First-principles data

## Pt7Cu3 (No. 5)
PET-OMat-S (machine-learned potential) results
volume: 15 Å³ per atom